DFT results

[r²SCAN molecular dynamics] Si3N4, recoiling N atom, β-Si3N4 structure, off the threefold axes, bonded to 3 Si, 182-atom cell at 0 K, kicked along [-0.03 -0.1 0.13 1], 60° from pointing at a bonded neighbour, on a line that passes 0.3 Å from the Si atom 3.4 Å ahead, one trajectory after a recoil of 56.3 eV: potential energy increase ΔU with respect to the ideal lattice after 26.09 fs = 26.95 eV, potential energy increase ΔU with respect to the ideal lattice after 38.86 fs = 40.42 eV, potential energy increase ΔU with respect to the ideal lattice after 58.11 fs = 40.29 eV, potential energy increase ΔU with respect to the ideal lattice after 88.94 fs = 34.96 eV, potential energy increase ΔU with respect to the ideal lattice after 130.76 fs = 27.41 eV, potential energy increase ΔU with respect to the ideal lattice after 195.1 fs = 25.63 eV